Simulation summary

Task: estimate the ωB97M(2)//PBE0-D3(BJ) result for the gas-phase reaction Al(Me-amd)I2 → Al(CH3)I2 + CH3NCNCH3 (Me-amd: N,N'-dimethylacetamidinate) (remark: not checked against measurements).
Answer: Δ_rH(298 K) 283.2 kJ mol⁻¹

Task: estimate the r²SCAN-D4//ωB97X-D3(BJ) result for the gas-phase abstraction InF3 + SiCl3 → InF2 + SiCl3F.
Answer: Δ_rH(298 K) -214.5 kJ mol⁻¹

Q: What does ωB97M-V//PBE0-D3(BJ) give for the gas-phase reaction BiH2(OH) → BiH + H2O (remark: not checked against measurements; spin-orbit coupling is treated only roughly)?
A: The ΔH_rxn at 298 K is -8.9 kJ mol⁻¹, the Gibbs free energy change of the reaction at 298 K and 1 bar is -44 kJ mol⁻¹, the Gibbs free energy change of the reaction at 500 K and 1 bar is -68 kJ mol⁻¹ and the Gibbs free energy change of the reaction at 700 K and 1 bar is -91 kJ mol⁻¹.

Task: estimate the PW6B95-D3(BJ)//ωB97X-D3(BJ) result for the gas-phase reaction SiCl3(CH2CH2CH3) + Si(CH3)(OSiH3)3 → SiCl2(CH3)(CH2CH2CH3) + SiCl(OSiH3)3 (second reactant: a molecular model of a methyl; surface modeled: a low-k organosilicate) (remark: not checked against measurements).
Answer: Δ_rH(298 K) -2.7 kJ mol⁻¹

Task: estimate the PBE0-D3(BJ)//ωB97X-D3(BJ) result for the homogeneous gas reaction TiI4 + H → TiI3 + HI (abstraction by H) (remark: the same calculation in ωB97M-V missed its lab check on transition metals' reaction enthalpies).
Answer: Δ_rH(298 K) -63.4 kJ mol⁻¹

Q: What does PBE0-D3(BJ) give for the gas-phase reaction SeH(NiPr2) → SeH2 + iPrN=CMe2 (remark: not checked against measurements)?
A: The ΔH_rxn at 298 K is -3.8 kJ mol⁻¹ and the ΔrS(298 K, 1 bar) is 177 J/(mol K).

Q: What does r²SCAN-D4//ωB97X-D3(BJ) give for the gas-phase ligand-exchange reaction SiHCl3 + Si2H6 → SiH2Cl2 + SiH3SiH2Cl (remark: not checked against measurements)?
A: The Δ_rH(298 K) is 10.7 kJ mol⁻¹.

Task: estimate the PBE0-D3(BJ) result for the gas-phase reaction GaH2(NCO) → GaH + HNCO (remark: not checked against measurements).
Answer: ΔH_rxn at 298 K 148.9 kJ mol⁻¹ and ΔrS(298 K, 1 bar) 128 J/(mol K)

Task: estimate the r²SCAN-D4//PBE0-D3(BJ) result for the gas-phase reaction Al(CH3)2F → Al(CH3)2 + F (remark: not checked against measurements).
Answer: Δ_rH(298 K) 657.4 kJ mol⁻¹

Task: estimate the PBE0-D3(BJ)//ωB97X-D3(BJ) (ωB97X-V for some structures) result for the gas-phase oxidative addition MoCp(CO)(NO) + SiH4 → MoH(SiH3)Cp(CO)(NO) (remark: the same calculation in ωB97M-V missed its lab check on transition metals' reaction enthalpies; the bond is only partly broken in the product).
Answer: Δ_rH(298 K) -156.1 kJ mol⁻¹

Q: What does PW6B95-D3(BJ)//ωB97X-D3(BJ) give for the gas-phase silylation Ru(EtCp)(dmpd) + SiH4 → Ru(EtCp)(SiH3) + Hdmpd (Hdmpd: 2,4-dimethyl-1,3-pentadiene, dmpd: 2,4-dimethylpentadienyl) (remark: not checked against measurements)?
A: The Δ_rH(298 K) is 209.6 kJ mol⁻¹.

Q: What does ωB97M(2)//PBE0-D3(BJ) give for the gas-phase reaction SiH2(NMe2)2 + NH3 → SiH(NH2)(NMe2)2 + H2?
A: The ΔH_rxn at 298 K is -56.9 kJ mol⁻¹.

Task: estimate the PBE0-D3(BJ) result for the gas-phase reaction Sn(dmamp)2 + H2O → Sn(OH)(dmamp) + Hdmamp (dmamp: 1-dimethylamino-2-methyl-2-propoxo) (remark: not checked against measurements).
Answer: ΔH_rxn at 298 K 33.0 kJ mol⁻¹ and ΔrS(298 K, 1 bar) 57 J/(mol K)

Task: estimate the ωB97M-V//PBE0-D3(BJ) result for the gas-phase reaction AlH2(NEt2) → AlH2(NHEt) + C2H4 (remark: not checked against measurements).
Answer: ΔH_rxn at 298 K 70.6 kJ mol⁻¹, Gibbs free energy change of the reaction at 298 K and 1 bar 20 kJ mol⁻¹, Gibbs free energy change of the reaction at 500 K and 1 bar -16 kJ mol⁻¹ and Gibbs free energy change of the reaction at 700 K and 1 bar -51 kJ mol⁻¹

Task: estimate the ωB97M(2)//PBE0-D3(BJ) result for the gas-phase reaction CH3NH2 → CH2NH2 + H (remark: not checked against measurements).
Answer: Δ_rH(298 K) 387.5 kJ mol⁻¹

Task: estimate the ωB97M-V//PBE0-D3(BJ) result for the gas-phase reaction Al(EtCp)(CH3)2 → Al(cyclo[C(CH2)CHCHCHCH])(CH3)2 + CH3 (remark: not checked against measurements).
Answer: Δ_rH(298 K) 318.8 kJ mol⁻¹

Q: What does PBE0-D3(BJ)//ωB97X-D3(BJ) give for the gas-phase protolysis Ru(C2H5)Cp(CO)2 + N2H4 → Ru(NH2NH)(C2H5)(CO)2 + CpH (remark: the same calculation in ωB97M-V missed its lab check on transition metals' reaction enthalpies)?
A: The Δ_rH(298 K) is 132.0 kJ mol⁻¹.

Q: What does CCSD(T)//ωB97X-D3(BJ) give for the gas-phase reaction TaF5 + HCl → TaClF4 + HF (remark: the same calculation in ωB97M-V missed its lab check on transition metals' reaction enthalpies)?
A: The Δ_rH(298 K) is 31.4 kJ mol⁻¹.

Task: estimate the optB88-vdW//PBE0-D3(BJ) result for the gas-phase reaction SiCl2I2 → SiCl2 + I2 (remark: not checked against measurements).
Answer: Δ_rH(298 K) 247.9 kJ mol⁻¹

Q: What does PBE0-D3(BJ) give for the gas-phase reaction AlH2(Me-amd) → AlH2(CH3) + CH3NCNCH3 (Me-amd: N,N'-dimethylacetamidinate) (remark: not checked against measurements)?
A: The Δ_rH(298 K) is 276.6 kJ mol⁻¹ and the entropy change of the reaction at 298 K and 1 bar is 199 J/(mol K).

Q: What does r²SCAN-D4//PBE0-D3(BJ) give for the gas-phase reaction Al(CH3O)(CH3)2 → Al(CH3O) + C2H6 (remark: not checked against measurements)?
A: The Δ_rH(298 K) is 123.8 kJ mol⁻¹.

Q: What does ωB97M-V//PBE0-D3(BJ) give for the gas-phase reaction Cr(Me-amd)3 + H2O → Cr(OH)(Me-amd)2 + HMe-amd (Me-amd: N,N'-dimethylacetamidinato) (remark: not checked against measurements)?
A: The ΔH_rxn at 298 K is 68.8 kJ mol⁻¹, the Gibbs free energy change of the reaction at 298 K and 1 bar is 64 kJ mol⁻¹, the Gibbs free energy change of the reaction at 500 K and 1 bar is 57 kJ mol⁻¹ and the Gibbs free energy change of the reaction at 700 K and 1 bar is 49 kJ mol⁻¹.

Task: estimate the PBE0-D3(BJ) result for the gas-phase reaction SiMe3(NiPr2) → SiHMe3 + iPrN=CMe2 (remark: not checked against measurements).
Answer: ΔH_rxn at 298 K 116.2 kJ mol⁻¹ and ΔrS(298 K, 1 bar) 191 J/(mol K)

Task: estimate the ωB97M-V//PBE0-D3(BJ) result for the gas-phase reaction Fe(dmap)2 + H2O → Fe(OH)(dmap) + Hdmap (dmap: 1-dimethylamino-2-propoxo) (remark: not checked against measurements; a ground state's spin is unsure).
Answer: ΔH_rxn at 298 K 59.8 kJ mol⁻¹, Gibbs free energy change of the reaction at 298 K and 1 bar 41 kJ mol⁻¹, Gibbs free energy change of the reaction at 500 K and 1 bar 27 kJ mol⁻¹ and Gibbs free energy change of the reaction at 700 K and 1 bar 13 kJ mol⁻¹